{"formula": "bare GaAs (110) substrate", "case": "C atom (bonded to 3 H and N; C-N 1.45 Å; one of 6 alike) of intact adsorbed Sn(NMe2)4, areal coverage of 0.74 per square nanometer", "xc": "PBEsol ΔSCF on r²SCAN+rVV10 geometries", "remark": "not checked against measurements; partly dissociated, with a bond stretched by over 18%", "XPS chemical shift of C 1s relative to carbon bonded to 3 H and N in gaseous tetrakis(dimethylamino)tin [eV]": -0.19}
{"formula": "near-interfacial O vacancy in the am-Al2O3/ZnO(11-20) heterostructure", "case": "a-Al2O3 side, 5.3 Å from interface 1, site with 3 Al nearest neighbors", "xc": "DFT (r2SCAN)", "remark": "one site in one model; shallow levels aren't counted; includes a wider rearrangement of the stack; a lower structure may be missing", "stable charge from the valence band maximum to the conduction band minimum of ZnO [e]": 2}
{"formula": "one Re atom on free-standing monolayer 1H-MoTe2 with O in place of one Te of the upper face", "xc": "r²SCAN+rVV10", "remark": "this method missed its lab check", "depth of the deepest binding site below the free-atom energy (positive if bound) [eV]": 4.96, "energy of the transition state for crossing the sheet, with the free atom as zero [eV]": -3.74, "adsorption energy at the most stable site relative to bulk Re, negative if more stable than the bulk [eV]": 3.00, "E_f of the penetration transition state (μ_Re = bulk Re) [eV]": 4.22, "energy at the most stable site relative to an adatom on the pristine sheet [eV]": -3.48, "transition-state energy for passing through the sheet, relative to an adatom on the pristine sheet [eV]": -2.26}
{"formula": "monoclinic HfO2", "sg": "P21/c", "case": "La on Hf's site next to Si on Hf's site, charge 0, spin 1/2, about C1 symmetry, nucleus: La with 7 O at 2.22 to 2.60 Å, part of the defect, 4.41 Å from the atom with the most spin", "xc": "r²SCAN on HSE06 geometries", "remark": "a lower, rearranged state exists", "Voronoi spin population of the atom [electrons]": 0.006}
{"formula": "extra Ni atom in porous OSG (SiCOH) with CH3:Si = 2:3", "case": "q = +2 e, Fermi level in mid-gap, arithmetic mean over the global-minimum sites of the cells", "xc": "HSE06 on r²SCAN geometries", "remark": "not checked against measurements; the glass is a bond-switching model", "solution energy with a gas-phase Ni atom as reference [eV]": -0.02}
{"formula": "Os2Al3", "sg": "I4/mmm", "case": "free-standing 0.63 nm diameter [110] nanowire, 10 atoms per repeat, as Al6Os4", "xc": "DFT (r2SCAN)", "remark": "this method missed its lab check on elements' work functions; magnetic here, unlike the bulk, perhaps spuriously", "WF [eV]": 4.15}
{"formula": "h-boron nitride", "case": "O_N–V_B pair, at the measured lattice, charge 0, spin 1, about C2v symmetry, nucleus: N with 3 B at 1.44 to 1.45 Å, 2.37 Å from the atom with the most spin, mean of 2 alike", "xc": "hybrid DFT (HSE06)", "isotropic ¹⁴N hfcc [MHz]": 6.87, "axial part b of the ¹⁴N hyperfine interaction (A∥ = a_iso + 2b) [MHz]": 1.41, "CQ(¹⁴N) [MHz]": -0.32, "EFG asymmetry parameter η": 0.83, "Voronoi spin population of the atom [electrons]": 0.043, "s-orbital spin population in the atom's PAW sphere [electrons]": 0.005}
{"formula": "one H atom interacting with a free-standing 1H-MoS2 monolayer containing one V_S on its top face", "case": "landed via the lower side", "xc": "r²SCAN+rVV10", "largest opposing on-site moment, absolute value inside the PAW augmentation sphere [μB]": 0.19, "max. local moment magnitude (PAW sphere) [μB]": 0.53}
{"formula": "hydroxylated beta-Ga2O3 (010) surface with 5.8 terminal and 5.8 bridging OH groups per square nanometre", "case": "reaction O-H* + WF6 → O-WF5* + HF (first ligand exchange), 1.37 nm² supercell", "xc": "transition-state theory on rev-vdW-DF2//r²SCAN+rVV10", "remark": "r2SCAN+rVV10 missed its lab check on barriers; a higher saddle may lie on the way; a lower path may exist", "log rate (base 10, s⁻¹ per free site) with the gas at 1 Torr as the initial state, at 100 °C": 3.2, "log rate (base 10, s⁻¹ per free site) with the gas at 1 Torr as the initial state, at 200 °C": 2.6, "log rate (base 10, s⁻¹ per free site) with the gas at 1 Torr as the initial state, at 300 °C": 2.2, "log rate (base 10, s⁻¹ per free site) with the gas at 1 Torr as the initial state, at 400 °C": 2.0}
{"formula": "SiHI2 adsorbed on Si-terminated tetragonal MoSi2(112) precovered with 6.5 Br per nm²", "case": "1.24 nm² cell", "xc": "rev-vdW-DF2", "remark": "the surface itself rearranges; the layer rearranges into a higher form than its reference, and a lower one may exist; the layer has a lower arrangement that the search missed", "minimum Si(ads)-Si(surf) bond distance [Å]": 2.39, "largest I-Si bond length inside the adsorbate [Å]": 2.48, "Si-H bond length of the adsorbed species [Å]": 1.49}
{"formula": "titanium nitride", "sg": "Fm-3m", "case": "interstitial cadmium (Cd_i) diffusion", "xc": "DFT (r2SCAN)", "net Bader charge of the Cd atom in the transition state [e]": 0.74, "m_Cd at the TS [μB]": 0, "relaxation volume ΔV_rel at the transition state [Å3]": 29.2, "closest Cd-N contact in the saddle-point configuration [Å]": 2.01, "closest Cd-Ti contact in the saddle-point configuration [Å]": 2.30}
{"formula": "rutile GeO2", "sg": "P42/mnm", "case": "Pd on Ge's site, net spin 0 μB at charge 0 and 1 μB at charge -1", "xc": "DFT (r2SCAN)", "generalised configuration coordinate offset ΔQ between the 0 and -1 charge states [amu^½ Å]": 1.12, "largest atomic displacement between the 0 and -1 charge states [Å]": 0.12}
{"formula": "the reaction Pt(CH3)2(CO)2* + O* → Pt(CH2)(CH3)(CO)2* + OH* on Pt(111)", "xc": "optB88-vdW//rev-vdW-DF2", "remark": "the same calculation in rev-vdW-DF2 missed its lab check", "transition-state energy relative to the separately adsorbed reactants [eV]": 1.60}
{"formula": "4H-silicon carbide", "case": "point defect Al_C, at the h site of C, total magnetic moment 2 μ_B for q = +1 and 1 μ_B for q = 0", "xc": "HISS", "remark": "the same atoms are lower as another defect; the spin is unsure; this method missed its lab check", "trap level Et − Ev (+/0) [eV]": 1.59, "trap depth Ec − Et (+/0) [eV]": 2.09}
{"formula": "amorphous oxide of In and Zn in the atomic ratio 5:1", "case": "O atom (neighbours In at 2.03 Å (which has 6 O), In at 2.03 Å (6 O), In at 2.10 Å (6 O); 3.63 Å from the defect) at an O vacancy holding one H (charge -1; as H on metal; the missing O was bonded to 3 In; nearest metals In at 1.8 Å, In at 2.1 Å, In at 2.4 Å, In at 3.4 Å and In at 3.6 Å)", "xc": "HSE06 ΔSCF on r²SCAN geometries", "remark": "not checked against measurements; a learned potential made the glass; it may ionize in a larger cell; metals trap two of the electrons, and in HSE06 such forms are almost never as stable as charge +1; without the cell's charged background, about 0.2 eV higher per unit of positive charge", "O 1s binding energy relative to the average for oxygen in the defect-free film [eV]": -0.42}
{"formula": "reaction Ru(CH3NC(CH3)NCH2)(Me-amd)* → Ru(Me-amd)* + CH3NC(CH3)NCH2* on Al/Ru-terminated RuAl(110)", "case": "Me-amd: N,N'-dimethylacetamidinate", "xc": "optB88-vdW//rev-vdW-DF2", "remark": "the same calculation in rev-vdW-DF2 missed its lab check; the barrier may be too low, as DFT didn't follow the whole path; the barrier may be far too high, as the path may not begin at the reactant's lowest pose", "ETS − EIS, with the adsorbed reactant as initial state [eV]": 1.66}
{"formula": "diamond (carbon)", "case": "S_C–V_C pair, charge -1, spin 1/2, about D3d symmetry, nucleus: S with 6 C at 1.97 Å, part of the defect and with the most spin", "xc": "r²SCAN on HSE06 geometries", "³³S NQCC [MHz]": -13.5, "Voronoi spin population of the atom [electrons]": 0.169}
{"formula": "amorphous oxide of In and Ga in the atomic ratio 2:1", "case": "In atom (bonded to 6 O at 2.09 to 2.31 Å), undefected host, quenched structure no. 3", "xc": "LAK on r²SCAN geometries", "remark": "such values missed their lab check, which had only other elements; a learned potential made the glass", "C_Q(¹¹⁵In) [MHz]": -118}
{"formula": "IrCl3* → IrCl2* + Cl* on Ir(111) precovered with 7.8 CO/nm²", "case": "supercell area of 1.03 nm²", "xc": "harmonic transition-state theory on rev-vdW-DF2", "remark": "this method missed its lab check on clean surfaces' barriers; the layer rearranges into a higher form than its reference, and a lower one may exist; may be too fast, as any rise to the separated fragments isn't counted", "log10 of the rate constant of the forward reaction in s⁻¹ at 200 °C": 7.1, "log10 of the rate constant of the forward reaction in s⁻¹ at 300 °C": 8.1, "log10 of the rate constant of the forward reaction in s⁻¹ at 400 °C": 8.7, "log10 of the reactive sticking coefficient at 300 °C, neglecting site blocking by the layer": 0.0}
{"formula": "W on Ga's site near the interface of amorphous Al2O3 on amorphous InGa3Zn2O8", "case": "0.6 Å into the amorphous InGa3Zn2O8 from interface 1, at a site bonded to 4 O", "xc": "hybrid DFT (HSE06)", "remark": "one site in one model; one charge is only metastable; the glass itself may hold the carrier; includes a wider rearrangement of the stack; a lower state of another sort isn't counted; not converged with the cell's size", "thermodynamic charge-state transition energy (+3/+1) measured from the valence band top of amorphous Al2O3 [eV]": 3.10, "separation between the amorphous Al2O3 conduction-band edge and the +3/+1 trap level, EC − Et [eV]": 2.34}
{"formula": "MgZnSe2", "sg": "P-4m2", "case": "point defect Y_Mg, alloy with an ordered atomic arrangement", "xc": "hybrid DFT (HSE06)", "remark": "this method missed its lab check", "highest stable charge q [e]": 1, "minimum stable charge state [e]": 0.00}
{"formula": "amorphous multicomponent oxide with In, Ga and Zn cations in a mole ratio of 3:2:1", "case": "Ga atom (bonded to 4 O; 3.36 Å from the defect) at an O vacancy holding one H (charge -1; as H on metal; the missing O was bonded to 2 In and 1 Ga; nearest metals Ga at 1.7 Å, In at 1.8 Å, In at 2.2 Å, Ga at 3.1 Å and Ga at 3.4 Å)", "xc": "HSE06 on r²SCAN geometries", "remark": "such values missed their lab check; a learned potential made the glass; it may ionize in a larger cell; metals trap two of the electrons, and in HSE06 such forms are almost never as stable as charge +1", "C_Q(⁷¹Ga) [MHz]": 21.3}
{"formula": "zinc-blende AlP", "sg": "F-43m", "case": "Li on Al's site", "xc": "DD-RSH-CAM", "closest lithium–phosphorus distance, charge state +1 [Å]": 2.54, "Δr(Li) from the lattice site, q = +1 [Å]": 0.08, "closest lithium–phosphorus distance, charge state 0 [Å]": 2.40, "Δr(Li) from the lattice site, q = 0 [Å]": 0.07, "closest lithium–phosphorus distance, charge state -1 [Å]": 2.36, "Δr(Li) from the lattice site, q = -1 [Å]": 0.04}
{"formula": "homogeneous gas-phase conversion of HfI4 to Hf(N(CH3)2)I3 by ligand exchange with Al(N(CH3)2)3 releasing Al(N(CH3)2)2I", "xc": "PW6B95-D3(BJ)//ωB97X-D3(BJ)", "remark": "not checked against measurements", "reaction enthalpy ΔHr (298 K) [kJ/mol]": -24.1}